Computed values

r2SCAN predicts that Mg2Pt2ZnIn (P-4m2, tetragonal) (external pressure of 8 GPa) has an electronic DOS in a window of about ±0.2 eV centered on the Fermi energy of 0.384 states/eV per atom.

N12 predicts that YCrPd6 (P4/mmm, tetragonal) (remark: not the ground state) has an electronic DOS in a window of about ±0.2 eV centered on the Fermi energy of 0.955 states/eV per atom, a spin polarisation near the Fermi level of 45.34 % and a largest atomic spin magnetic moment of 2.785 Bohr magnetons.

LDA gives Hf6TlGaN (F-43m) an electronic DOS in a window of about ±0.2 eV centered on the Fermi energy of 0.870 states/eV per atom.

HSE06 gives rhombohedral Bi ([1-100], [11-20] shear strain component = +0.75%) (remark: doubtful: the k-mesh, or the interpolation on it, may be too coarse) an electronic DOS in a window of about ±0.2 eV centered on the Fermi energy of 0.046 states/eV per atom.

HSE06 predicts that cubic perovskite SrNbO3 (Pm-3m) (at 15 GPa) has an electronic DOS in a window of about ±0.2 eV centered on the Fermi energy of 0.157 states/eV per atom.

r2SCAN gives CoGaAl2 (Cmcm, orthorhombic) an electronic DOS in a window of about ±0.2 eV centered on the Fermi energy of 0.364 states/eV per atom.

HSE06 predicts that Pt2AgAuGa4 (Pm) (+2% biaxial strain in the (010) plane) has an electronic DOS in a window of about ±0.2 eV centered on the Fermi energy of 0.204 states/eV per atom and an average in-plane stress (σxx + σyy)/2 (tensile > 0) of 2.248 GPa.

HISS predicts that Ti3MoC4 (I4/mmm, tetragonal) has an electronic DOS in a window of about ±0.2 eV centered on the Fermi energy of 0.220 states/eV per atom.

r2SCAN+rVV10 predicts that VCr7 (I4/mmm, tetragonal) (external pressure of 6 GPa) has an electronic DOS in a window of about ±0.2 eV centered on the Fermi energy of 0.528 states/eV per atom.

HSE06 predicts that Hf5TaAg2 (P-4m2, tetragonal) (-1.2% uniaxial deformation along [001]) has an electronic DOS in a window of about ±0.2 eV centered on the Fermi energy of 0.698 states/eV per atom, an energy difference ΔE with respect to the unstrained lattice of 2.054 meV per atom and a uniaxial tensile stress (negative in compression) of -2.741 GPa.

PBEsol gives Ag3Pd5 (C2/m, monoclinic) (46% unlike-species pairs, C2/m ordering) an electronic DOS in a window of about ±0.2 eV centered on the Fermi energy of 0.878 states/eV per atom and an energy relative to the ordered Imm2 structure of -10.60 meV per atom.

optB86b-vdW predicts that Sn2Te3 (R-3m) has an electronic DOS in a window of about ±0.2 eV centered on the Fermi energy of 0.498 states/eV per atom.

SCAN+rVV10 predicts that Ba2ZnAl (Imm2) (remark: doubtful) has an electronic DOS in a window of about ±0.2 eV centered on the Fermi energy of 0.735 states/eV per atom.

HSEsol gives Co3Rh2PtNi2 (Cm, monoclinic) an electronic DOS in a window of about ±0.2 eV centered on the Fermi energy of 0.396 states/eV per atom, a spin polarisation near the Fermi level of -41.58 % and a largest atomic spin magnetic moment of 2.277 Bohr magnetons.

AM05 predicts that YAl (Cmcm, orthorhombic) has an electronic DOS in a window of about ±0.2 eV centered on the Fermi energy of 1.173 states/eV per atom and a Fermi velocity averaged over the Fermi surface of 2.707 10⁵ m/s.

HISS predicts that Y2Mn2Ga2B (C2/m, monoclinic) (+1% (100) biaxial strain, out-of-plane dimension fixed) (remark: doubtful: it relaxed to a cell whose proportions differ from the given one's by over 8%) has an electronic DOS in a window of about ±0.2 eV centered on the Fermi energy of 0.249 states/eV per atom, an energy difference ΔE with respect to the unstrained lattice of 2.416 meV per atom and an average in-plane stress (σxx + σyy)/2 (tensile > 0) of 2.334 GPa.

PBEsol gives Mn2RuGa (P4/mmm, tetragonal) (constrained to the Mn2FeGa lattice) an electronic DOS in a window of about ±0.2 eV centered on the Fermi energy of 1.023 states/eV per atom, a Fermi velocity averaged over the Fermi surface of 2.585 10⁵ m/s, a spin polarisation near the Fermi level of 31.57 %, a largest atomic spin magnetic moment of 2.056 Bohr magnetons, a magnetocrystalline anisotropy energy (positive for an easy axis) of 0.216 meV per atom and a MCA energy density (+ easy axis, − easy plane) of 2.981 MJ/m³.

HSE06 predicts that Sn2ZrS4Te2 (P-3m1, trigonal) has an electronic DOS in a window of about ±0.2 eV centered on the Fermi energy of 0.176 states/eV per atom.

PBEsol gives TaCoIrNi (Pmmm) an electronic DOS in a window of about ±0.2 eV centered on the Fermi energy of 0.630 states/eV per atom, a Fermi velocity averaged over the Fermi surface of 2.814 10⁵ m/s, a spin polarisation near the Fermi level of -45.29 %, a largest atomic spin magnetic moment of 0.524 Bohr magnetons, a magnetocrystalline anisotropy energy (positive for an easy axis) of 0.043 meV per atom and a MCA energy density (+ easy axis, − easy plane) of 0.539 MJ/m³.

PBEsol predicts that MgAl2P2 (P63/mmc) (on the lattice of MgIn2P2) has an electronic DOS in a window of about ±0.2 eV centered on the Fermi energy of 0.052 states/eV per atom, a modulus of rigidity (Hill average) of 27.75 GPa, a Young's modulus (Voigt–Reuss–Hill average) of 66.61 GPa, an elastic stiffness coefficient c11 of 84.04 GPa, an elastic stiffness coefficient c12 of 20.87 GPa and an elastic stiffness coefficient c13 of 8.17 GPa.

r2SCAN gives BaAgIn6 (P4/mmm, tetragonal) an electronic DOS in a window of about ±0.2 eV centered on the Fermi energy of 0.268 states/eV per atom.

PBEsol predicts that L12 ScIr3 (Pm-3m) (at 2 GPa) has an electronic DOS in a window of about ±0.2 eV centered on the Fermi energy of 1.012 states/eV per atom, a Fermi velocity averaged over the Fermi surface of 4.061 10⁵ m/s, a modulus of rigidity (Hill average) of 131.4 GPa, a Young's modulus (Voigt–Reuss–Hill average) of 341.5 GPa, an elastic stiffness coefficient c11 of 384.8 GPa and an elastic stiffness coefficient c12 of 233.3 GPa.

PBEsol predicts that LaAu3Al2 (P6/mmm) has an electronic DOS in a window of about ±0.2 eV centered on the Fermi energy of 0.526 states/eV per atom, a modulus of rigidity (Hill average) of 42.76 GPa, a Young's modulus (Voigt–Reuss–Hill average) of 114.3 GPa, an elastic stiffness coefficient c11 of 157.8 GPa, an elastic stiffness coefficient c12 of 84.13 GPa and an elastic stiffness coefficient c13 of 94.29 GPa.

r2SCAN predicts that Ti2Al7 (Fmmm, orthorhombic) has an electronic DOS in a window of about ±0.2 eV centered on the Fermi energy of 0.487 states/eV per atom.

LDA predicts that La2Zn5Sn3 (P-4m2, tetragonal) has an electronic DOS in a window of about ±0.2 eV centered on the Fermi energy of 0.293 states/eV per atom.

PBEsol predicts that Mn6ZnSiN2 (P4/mmm) has an electronic DOS in a window of about ±0.2 eV centered on the Fermi energy of 0.716 states/eV per atom, a spin polarisation near the Fermi level of -23.45 %, a largest atomic spin magnetic moment of 2.300 Bohr magnetons, a magnetocrystalline anisotropy energy (positive for an easy axis) of -0.050 meV per atom, a MCA energy density (+ easy axis, − easy plane) of -0.789 MJ/m³ and an orbital moment of the most magnetic element of 0.018 Bohr magnetons.

PBEsol predicts that Hf4Ru5Zn (P4/mmm, tetragonal) has an electronic DOS in a window of about ±0.2 eV centered on the Fermi energy of 0.361 states/eV per atom, a modulus of rigidity (Hill average) of 101.6 GPa, a Young's modulus (Voigt–Reuss–Hill average) of 262.9 GPa, an elastic stiffness coefficient c11 of 373.3 GPa, an elastic stiffness coefficient c12 of 136.5 GPa and an elastic stiffness coefficient c13 of 125.6 GPa.

PBEsol predicts that CoPt2Cu3 (Pmmm, orthorhombic) (biaxially strained by +1.5% in the (001) plane) has an electronic DOS in a window of about ±0.2 eV centered on the Fermi energy of 0.735 states/eV per atom, a spin polarisation near the Fermi level of -48.23 %, a largest atomic spin magnetic moment of 1.873 Bohr magnetons, a MCA energy density (+ easy axis, − easy plane) of 0.503 MJ/m³, an orbital moment of the most magnetic element of 0.023 Bohr magnetons and an energy difference ΔE with respect to the unstrained lattice of 5.854 meV per atom.

HSE06 gives Ti5WMn4 (P4/mmm, tetragonal) (external pressure of 4 GPa) an electronic DOS in a window of about ±0.2 eV centered on the Fermi energy of 0.644 states/eV per atom.

MGGAC gives YPt2Ge2 (I4/mmm, tetragonal) an electronic DOS in a window of about ±0.2 eV centered on the Fermi energy of 0.465 states/eV per atom.

r2SCAN predicts that PdPt4 (C2/m) (at 4 GPa) has an electronic DOS in a window of about ±0.2 eV centered on the Fermi energy of 1.758 states/eV per atom.

rev-vdW-DF2 gives ZrTiSe2Te2 (P-3m1) an electronic DOS in a window of about ±0.2 eV centered on the Fermi energy of 0.490 states/eV per atom.